Simulation summary

At the DFT (LDA) level, C_S (site 4 of 5) in 15R-zinc sulphide (20% C substitution) shows a net spin moment of the cell of 0.000 μB and a largest spin moment on one atom of 0.000 μB.
At the EV93 level, Mo_Zn in zinc telluride (P6422) (site fraction 1/12) shows a net spin moment of the cell of 2.002 μB and a largest spin moment on one atom of 1.720 μB.